compound & space group & case & functional & remark & result \\
\hline
tetragonal barium lanthanum zinc selenide BaLa$_{2}$ZnSe$_{5}$ & I4/mcm & - & PET-MAD-S 1.6 (machine-learned potential) & without LO-TO splitting & highest zone-center phonon 254 cm⁻¹ \\
monoclinic iridium cadmium aluminum boride Ir$_{4}$Cd$_{4}$AlB & C2/m & - & PET-OMAD-S (machine-learned potential) & - & shear modulus (Hill average) 54.27 GPa; Young's modulus (Hill average) 145.8 GPa; Poisson's ratio (Hill average) 0.343; longitudinal speed of sound in a polycrystal 4.213 km/s; transverse speed of sound in a polycrystal 2.058 km/s; elastic Debye temperature 271.5 K \\
hexagonal HfNbCN & P$\bar{6}$m2 & - & revTPSS & doubtful: it includes the strain energy of another functional's geometry & formation energy -1.18 eV per atom \\
rhombohedral magnesium zinc sulfide MgZnS$_{2}$ & R3m & -1.5% (0001) biaxial strain & PET-OMat-S (machine-learned potential) & - & energy relative to the unstrained cell 3.600 meV/atom; mean in-plane stress, positive in tension -1.829 GPa \\
monoclinic Sr$_{4}$PN$_{3}$ & Cm & - & DFT (PBEsol) & - & transverse speed of sound in a polycrystal 2.392 km/s; elastic Debye temperature 274.7 K \\
MgScIrNi & F-43m & - & DFT (PBEsol) & - & volume 15.0 Å³ per atom \\
orthorhombic gallium aluminum nitride GaAl$_{4}$N$_{5}$ & Imm2 & - & PET-OMAD-S (machine-learned potential) & - & lowest optical phonon at the zone centre (negative if imaginary) 152.8 cm⁻¹; mean lattice thermal conductivity at 300 K 99.98 W/(m K); mean lattice thermal conductivity at 300 K with a single isotope of each element 103.3 W/(m K) \\
tetragonal Ca-Mg-Cu compound Ca$_{3}$MgCu$_{2}$ & P4/mmm & (100) in-plane biaxial strain of +1%, no out-of-plane cell relaxation & BEEF-vdW & - & density of states within about 0.2 eV of the Fermi level 0.862 states/eV per atom; energy relative to the unstrained cell 0.912 meV/atom; mean in-plane stress, positive in tension 0.637 GPa \\
MgTaZn & P4/nmm & - & DFT (PBEsol) & - & volume 17.2 Å³ per atom \\
Cs2CdO2 & I4/mmm & - & PET-OMat-S (machine-learned potential) & - & bulk modulus 20 GPa \\
tetragonal indium gold antimonide InAuSb$_{2}$ & P$\bar{4}$m2 & - & TPSS & - & density of states within about 0.2 eV of the Fermi level 0.494 states/eV per atom \\
orthorhombic Zr-Ni compound ZrNi$_{5}$ & Cmmm & - & SCAN & - & density of states within about 0.2 eV of the Fermi level 1.006 states/eV per atom \\